First-principles data

Calculations on acac_ad + H₂O₂_ad → Hacac_ad + OOH_ad on the (111) surface of Cu (Hacac: acetylacetone (enol), acac: acetylacetonate) with RPBE//rev-vdW-DF2 (remark: a lower minimum lies just before the saddle) yield an activation energy relative to the separately adsorbed reactants of 0.03 eV. Calculations on an In atom (bonded to 5 O at 2.07 to 2.34 Å) in amorphous In-Ga-Zn oxide (In:Ga:Zn = 1:3:6) (defect-free, quenched sample 7) with LAK on r2SCAN geometries (remark: such values missed their lab check, which had only other elements; a learned potential made the glass) yield an indium-115 quadrupolar coupling C_Q of 217 MHz. Calculations on the Ga_Hf-W_Hf complex in HfZrO₄ [Pc, No. 7] (chemically ordered alloy, most stable configuration at every charge state) with DD-r2SCAN (remark: the supercell may bias an open shell's anisotropy; not checked against measurements) yield a slope of the defect formation energy versus biaxial strain in the (001) plane (tensile positive) for charge state 0 of 83 meV/% and a slope of defect formation energy vs. axial tensile strain, uniaxial stress in the [100] direction, q = 0 of -2 meV/%. With PBEsol ΔSCF on HSE06 geometries, we obtain for a Ge atom (bonded to 2 Si at 2.39 to 2.62 Å and 2 Ge at 2.45 to 2.51 Å; 3.5 Å from the defect's centre; 2.4 Å into the Si0.5Ge0.5 from the interface) at a Ge vacancy (charge -2; 4.9 Å into the Si0.5Ge0.5 from the interface) in a stack of fully strained Si₀.₅Ge₀.₅ on Si(001) (remark: atoms' shifts narrowly missed their lab check; one small model of the interface) a Ge 2p chemical shift relative to the same atom in the absence of the defect of -0.71 eV, a contribution of initial-state effects to the germanium 2p XPS shift compared with the same atom without the defect of -0.58 eV and a final-state component of the Ge 2p CLS vs. the same atom in the defect-free cell of -0.13 eV.